Calculations on SrPt5Sb2 (Immm) with r2SCAN meta-GGA yield a width of hyperbolic range of 0.00 eV and a mean interband ε2 from 800 to 2500 nm of 37.
Calculations on Sr2MnRhO6 (I4/m) with r2SCAN+U yield a width of hyperbolic range of 0.21 eV and a mean interband ε2 from 800 to 2500 nm of 5.9.
With r2SCAN meta-GGA, we obtain for Ac3Al4Sn2 (C2/m) a width of hyperbolic range of 0.00 eV and a mean interband ε2 from 800 to 2500 nm of 25.
Calculations on YSc2 (Cmcm) with r2SCAN meta-GGA yield a width of hyperbolic range of 0.00 eV and a mean interband ε2 from 800 to 2500 nm of 26.
Calculations on Pt7InSi2 (I4/mmm) with r2SCAN meta-GGA yield a width of hyperbolic range of 0.00 eV and a mean interband ε2 from 800 to 2500 nm of 41.
With r2SCAN meta-GGA, we obtain for HfAuZn (P63/mmc) a width of hyperbolic range of 0.00 eV and a mean interband ε2 from 800 to 2500 nm of 23.
With r2SCAN meta-GGA, we obtain for Ba2In6Sn (P-3m1) a width of hyperbolic range of 0.00 eV and a mean interband ε2 from 800 to 2500 nm of 52.
With r2SCAN meta-GGA, we obtain for Ba3Ag4Au2 (C2/m) a width of hyperbolic range of 0.00 eV and a mean interband ε2 from 800 to 2500 nm of 19.
With r2SCAN+rVV10, we obtain for La6Te3SeS2 (C2/m) a width of hyperbolic range of 0.12 eV and a mean interband ε2 from 800 to 2500 nm of 29.
With r2SCAN meta-GGA, we obtain for NbAu2Zn (P4/mmm) a width of hyperbolic range of 0.00 eV and a mean interband ε2 from 800 to 2500 nm of 26.
With r2SCAN meta-GGA, we obtain for BaPt2Zn3 (P6/mmm) a width of hyperbolic range of 0.00 eV and a mean interband ε2 from 800 to 2500 nm of 26.
With r2SCAN meta-GGA, we obtain for CaNiGe (I41md) a width of hyperbolic range of 0.00 eV and a mean interband ε2 from 800 to 2500 nm of 38.
Calculations on CaAg2Si2 (P4/nmm) with r2SCAN meta-GGA yield a width of hyperbolic range of 0.00 eV and a mean interband ε2 from 800 to 2500 nm of 28.
Calculations on LaY2Au6 (Immm) with r2SCAN meta-GGA yield a width of hyperbolic range of 0.00 eV and a mean interband ε2 from 800 to 2500 nm of 34.
With r2SCAN meta-GGA, we obtain for CaNiRu (Imma) a width of hyperbolic range of 0.00 eV and a mean interband ε2 from 800 to 2500 nm of 35.
Calculations on MgHfZr2 (R3m) with r2SCAN meta-GGA yield a width of hyperbolic range of 0.00 eV and a mean interband ε2 from 800 to 2500 nm of 46.